{"formula": "N_ad on free-standing ML MoSi2N4", "xc": "r2SCAN+rVV10", "remark": "such values missed their lab check", "transition level above valence band (+1/0) [eV]": -0.18, "transition level below conduction band (+1/0) [eV]": 2.09, "transition level relative to the vacuum level (+1/0) [eV]": -5.66, "transition level above valence band (0/-1) [eV]": 0.85, "transition level below conduction band (0/-1) [eV]": 1.06, "transition level relative to the vacuum level (0/-1) [eV]": -4.63}
{"formula": "adsorbate-free m-HfO2(-111)", "case": "ligand transfer O* + BBr3 → O-BBr2* + Br*, which hands Br to a top Hf atom (originally bonded to 6 O), surface unit cell of 1.31 nm²", "xc": "RPBE//r2SCAN+rVV10", "remark": "not checked against measurements; a higher saddle may lie on the way; the saddle covers only part of the step", "reverse barrier [eV]": 0.21}
{"formula": "AlN", "case": "v_{N}–Y_{Al} center, charge -1, spin 1, about Cs symmetry, nucleus: Al with 3 N at 1.90 to 1.95 Å, 2.91 Å from the atom with the most spin, mean of 2 alike", "xc": "HSE", "remark": "the ground state is unsure", "quadrupole coupling eQVzz/h of ²⁷Al [MHz]": -4.32, "field-gradient asymmetry η": 0.26, "net spin on the atom (in its Voronoi cell) [electrons]": 0.269, "net s spin on the atom (in its PAW sphere) [electrons]": 0.034, "net p spin on the atom (in its PAW sphere) [electrons]": 0.048, "net d spin on the atom (in its PAW sphere) [electrons]": 0.013}
{"formula": "adsorbate-free Ir(111)", "case": "Si atom (in C4H12N2Si; bonded to 2 N, and to 2 Ir of the surface) of reacted SiH2(NMe2)2 (split into C4H12N2Si (on Ir) and 2 × H (on Ir)), surface coverage 0.98 nm⁻²", "xc": "r2SCAN ΔSCF on r2SCAN+rVV10 geometries", "remark": "its lab check passed, but had no case like this; other products may be lower", "core-level Si 2p3/2 binding energy (from the Fermi level, calibrated to one measured line) [eV]": 99.94}
{"formula": "O vacancy with 2 F atoms added near the interface between HfO2 and Ge(001)", "case": "0.4 Å into amorphous HfO2 from interface 1, the upper Ge(001) face against HfO2", "xc": "HSE", "remark": "one site in one model", "net spin moment (charge state 0) [μB]": 0.00}
{"formula": "the reaction SiH3Cl* → SiH3* + Cl* on Ni-terminated δ-Ni2Si(100) (axes b < a < c) precovered with 13.4 Si per nm²", "case": "1.05 nm² cell", "xc": "optB88-vdW//rev-vdW-DF2", "remark": "the same calculation in rev-vdW-DF2 missed its lab check on clean surfaces' barriers; the surface itself rearranges", "reverse activation barrier from the separately adsorbed products [eV]": 1.86}
{"formula": "WN", "sg": "Pm-3m", "case": "C trapped at a vacancy of N, C next to 4 W, including the vacancy's formation, C taken from diamond, removed N referred to the pure element", "xc": "r²SCAN", "remark": "not checked against measurements", "solution energy (without zero-point energy) [eV]": 2.14}
{"formula": "AlCo", "sg": "#221", "case": "under equibiaxial tensile strain in the (111) plane, relaxed along the normal", "xc": "GGA-PBEsol", "mean in-plane true stress (at 24% biaxial strain) [GPa]": 34.7, "mean in-plane true stress (at 26% biaxial strain) [GPa]": 33.9}
{"formula": "tetragonal GeO2", "case": "Ar_{i} center", "xc": "r²SCAN", "Bader charge of the Ar atom (defect charge 0) [e]": -0.09}
{"formula": "α-Al2O3", "sg": "R-3c", "case": "Zr on Al's site next to Zr on Al's site, charge -1, spin 1/2, about Ci symmetry, nucleus: Al with 6 O at 1.74 to 2.05 Å, 3.33 Å from the atom with the most spin, mean of 2 alike", "xc": "PBEsol on HSE06 geometries", "quadrupole coupling eQVzz/h of ²⁷Al [MHz]": -9.80, "net spin on the atom (in its Voronoi cell) [electrons]": 0.003}
{"formula": "amorphous indium gallium oxide with an atomic In:Ga ratio of 1:5", "case": "O atom (bonded to 2 In and 1 Ga at 1.88 to 2.09 Å), melt-quench model no. 7, without defects", "xc": "r²SCAN", "remark": "such values missed their lab check; a learned potential made the glass", "quadrupole coupling C_Q of ¹⁷O [MHz]": 5.88, "field-gradient asymmetry η": 0.55}
{"formula": "WS2", "case": "W recoil, 2H, bonded to 6 S, 150-atom periodic cell, 0 K, lattice optimised with r2SCAN+rVV10, four-index PKA direction [-1 0.5 0.5 0.29], 24° from the closest bond, path 1.0 Å from the S atom lying 2.2 Å ahead, E_R = 20.6 eV (single run)", "xc": "PBEsol on r2SCAN geometries", "remark": "not checked against measurements", "energy stored in the relaxed damage [eV]": 9.28}
{"formula": "F diffusion along the Σ7 (321)[-111] symmetric tilt grain boundary in bcc W", "xc": "RPBE", "remark": "the same calculation in r2SCAN missed its lab check", "energy of the substitutional F above the most stable state of F there [eV]": 0.84, "energy of the interstitial F above the most stable state of F there [eV]": 0.00}
{"formula": "surface reaction CH2NH* → CH2N* + H* on aluminum-terminated D023-ZrAl3(110)", "xc": "rev-vdW-DF2", "remark": "this method missed its lab check", "activation barrier from the adsorbed reactant [eV]": 1.07, "energy of the transition state relative to the gas-phase reactant [eV]": -0.73}
{"formula": "hydroxylated m-ZrO2(001) surface at a bridging OH coverage of 7.5 nm⁻²", "case": "gain peak (mostly the O-H stretch of weakly hydrogen-bonded OH bonded to two Zr) in the infrared difference spectrum (after less before, reacting groups only, field normal to the surface, 20 cm-1 line width) of the step O-H* + HfCl4 → O-HfCl3* + HCl, 1.1 nm² supercell", "xc": "r2SCAN+rVV10", "remark": "not checked against measurements; the product may have lower forms", "infrared intensity gained (per cell, as that of one line of the same height) [km/mol]": 65}
{"formula": "beryllium-doped AlAs (F-43m) with a dopant concentration of 6.8×10²⁰ atoms/cm³ (3.12% of the aluminum replaced)", "case": "regularly spaced neutral dopants, constrained to the pristine r2SCAN cell, no SO coupling", "xc": "r²SCAN", "remark": "the same calculation in HSE06 missed its lab check", "computed change in the band gap (undoped host with as many holes in jellium) [eV]": 0.025, "optical effective mass (undoped host with as many holes in jellium) [m_e]": 0.554, "unscreened plasma energy (undoped host with as many holes in jellium) [eV]": 1.30}
{"formula": "Ga vacancy with added 3 H near the interface of Si3N4 on the polar faces of Al0.25Ga0.75N", "case": "3.2 Å inside Al0.25Ga0.75N from interface 1, where its (0001) metal face meets Si3N4", "xc": "HSE", "remark": "one site in one model; not checked against measurements", "binding energy (positive if bound) relative to 3 free H atoms (charge 0 before and after) [eV]": 14.09, "binding energy (positive if bound) relative to 3 free H atoms (Fermi level at mid-gap of Al0.25Ga0.75N) [eV]": 13.84, "binding energy (positive if bound) relative to 3 free H atoms (Fermi level at the CBM of Al0.25Ga0.75N) [eV]": 8.83}
{"formula": "shorted capacitor of polar (Pca21) Hf0.5Zr0.5O2 (001) on Ti-ended TiN(111) and under Al(111)", "case": "8 cation planes thick, ordered alloy, rock-salt TiN and fcc Al strained to fit the film, abrupt single-domain model, polarization counted from cubic fluorite", "xc": "spin-polarized r2SCAN+rVV10 on geometries relaxed without spin", "remark": "not checked against measurements; the top electrode is strained by up to 6.9%; an electrode reconstructed", "energy difference between the polarities (polarized up minus down) [J/m²]": -0.45}
{"formula": "amorphous gallium zinc oxide with an atomic Ga:Zn ratio of 1:2", "case": "Zn atom (neighbours O at 1.93, 1.96 and 2.07 Å; nearest metal Zn at 3.00 Å; 1.74 Å from the defect) at an O vacancy with one H 2.9 Å away (charge 0; as H on metal; the missing O was bonded to 1 Ga and 3 Zn; the metals nearest to the vacant site are Zn at 1.7 Å, Zn at 1.9 Å, Ga at 3.4 Å, Zn at 3.4 Å and Ga at 3.6 Å)", "xc": "LAK on r2SCAN geometries", "remark": "a learned potential made the glass; this form is never the stable one in HSE06", "net s spin on the atom (in its PAW sphere) [electrons]": 0.063, "net p spin on the atom (in its PAW sphere) [electrons]": 0.044, "net d spin on the atom (in its PAW sphere) [electrons]": 0.006}
{"formula": "bixbyite In2O3", "sg": "Ia-3", "case": "Sn on In's site next to a vacancy of O, on the In site with 6 O neighbours at a mean 2.19 Å, net spin 1 μB at charge +2 and 0 μB at charge +1", "xc": "r²SCAN", "remark": "one charge is never the lowest (negative U); the pair isn't bound at some charges; the host also self-traps holes; such energies were too low in their lab check", "vertical emission energy if radiative (hole capture at charge +1) [eV]": 0.59}
{"formula": "amorphous In-Ga-Zn oxide (In:Ga:Zn = 3:2:1)", "case": "O atom (neighbours Ga at 1.88 Å (which has 5 O), Zn at 1.98 Å (4 O), In at 2.12 Å (6 O), Ga at 2.22 Å (5 O)), defect-free, quenched sample 4, 1 eV broadening, energy scale calibrated to ZnO's measured peak", "xc": "r2SCAN with half a core hole", "remark": "not checked against measurements; a learned potential made the glass", "peak cross-section of the O K-edge absorption (1st of 3 peaks) [Mb]": 1.18, "peak cross-section of the O K-edge absorption (2nd of 3 peaks) [Mb]": 1.00, "peak cross-section of the O K-edge absorption (3rd of 3 peaks) [Mb]": 0.65}
{"formula": "Al4Sb3As", "sg": "P-43m", "case": "Be on Al's site, an ordered alloy", "xc": "HSE06 + a hydrogenic model with r2SCAN's band mass", "remark": "spin-orbit coupling matters here, and is left out; not checked against measurements", "transition level above valence band (0/-1) [eV]": 0.06, "transition level below conduction band (0/-1) [eV]": 1.37}
{"formula": "Ga(OH)2(H2O)-PH2 + H2O2 reaction in water (Ga–P bond oxidation, cluster model of GaP)", "case": "with 3 extra water molecules treated explicitly, 1 mol L⁻¹ etchant, oxidation via a multistep mechanism", "xc": "DLPNO-CCSD(T)/CBS//B3LYP-D4 plus ωB97M-V/SMD solvation", "remark": "this method missed its lab check; the change with temperature is unreliable; the metal has fewer neighbors than in many solids, so may react far more easily than its film; the metal may hold too few waters; ωB97M-V's barriers on metals are below measured ones", "log10 of the Eyring rate per bond in s⁻¹ (80 °C, 1 mol/L of etchant)": -1.2}
{"formula": "GaN", "case": "F_{N}–As_{N} center, charge +1, spin 1/2, about C1 symmetry, nucleus: F with 3 Ga at 1.99 to 2.29 Å, part of the defect, 2.54 Å from the atom with the most spin", "xc": "PBEsol on HSE06 geometries", "remark": "this charge is never the stable one; in a test radical the isotropic part was over 25% off the all-electron value", "isotropic ¹⁹F hyperfine coupling a [MHz]": 933, "axial ¹⁹F hyperfine coupling b (A∥ = a + 2b) [MHz]": 95.3}
{"formula": "zinc-blende ZnS", "sg": "#216", "case": "N_{S} center, total magnetization (μB): 1 for q = 0, 0 for q = -1", "xc": "DD-r2SCAN", "remark": "such values missed their lab check", "relaxation energy (charge -1, from the geometry of charge 0) [eV]": 1.93}
{"formula": "the reactant complex of the gas-phase insertion TaH3Cp2 + SiF2 → TaH2(SiHF2)Cp2", "case": "singlet", "xc": "ωB97X-D3(BJ)", "entropy at 298 K and 1 bar relative to the separated reactants [J/(mol K)]": -160.4, "total Hirshfeld charge on the first reactant's atoms [e]": 0.26}
{"formula": "BAs", "sg": "#216", "case": "shear plane (111), shear direction [11-2], isotropic tension held at 2 GPa, remaining stresses relaxed, with the hydrostatically expanded crystal as the stress and strain reference", "xc": "r²SCAN", "stiffness of the softest long-wavelength acoustic wave (at 35% shear strain) [GPa]": 12.6}
{"formula": "amorphous phase of In-Ga-Zn-O with 2:1:1 cation stoichiometry", "case": "O vacancy (charge +1; the missing O was bonded to 2 In, 1 Ga and 1 Zn; nearest metals Ga at 2.2 Å, Zn at 2.2 Å, In at 2.4 Å, In at 2.7 Å and In at 3.2 Å)", "xc": "r²SCAN", "remark": "not checked against measurements; a learned potential made the glass; this form is never the stable one in HSE06", "standard deviation of the whole ESR pattern from In, Ga and H hyperfine splittings [mT]": 389.3, "standard deviation of the whole ESR pattern from In, Ga and H hyperfine splittings (without the nucleus that adds most) [mT]": 33.0, "participation ratio of the spin (as a share of a cell of about 170 atoms)": 0.041}
{"formula": "ZnInGaO4", "sg": "R3m", "case": "Sb on Ga's site, ordered model, neutral, 1e20 defects/cm³", "xc": "r2SCAN + T-matrix and Boltzmann transport", "remark": "this method missed its lab check; the real, disordered material conducts heat much less well; rough, as an atom is too loosely held to be harmonic", "mean phonon-defect scattering rate from the mass change alone (1.5 THz) [ns⁻¹]": 0.36}
{"formula": "Pbcn-phase HfO2 supercell with substitutional doping of 6.25 Al per 100 cations and 3.12 H per 100 anions", "case": "zero stress, one Hf30Al2O62H2 special quasirandom structure (SQS)", "xc": "HSE06 on r2SCAN+rVV10 geometries", "remark": "not checked against measurements", "energy relative to the polar Pca21 phase [meV per formula unit]": -6.5}
{"formula": "ZrSiO4", "sg": "#141", "case": "v_{Si} center, charge 0, spin 1, about C1 symmetry, nucleus: Zr with 8 O at 1.97 to 2.37 Å, 4.27 Å from the atom with the most spin", "xc": "PBEsol on HSE06 geometries", "remark": "a lower, rearranged state exists; the state is in doubt", "quadrupole coupling eQVzz/h of ⁹¹Zr [MHz]": -44.1, "net spin on the atom (in its Voronoi cell) [electrons]": 0.005}
{"formula": "a single Pt adatom at an A step (with a square microfacet) of Mg(0001)", "xc": "RPBE", "remark": "the same calculation in r2SCAN+rVV10 missed its lab check on barriers; the adatom is metastable, as it's lower once it enters or rearranges the surface; it may sink or react before it hops", "hopping barrier on the upper terrace [eV]": 0.204, "hopping barrier along the step's foot [eV]": 0.761}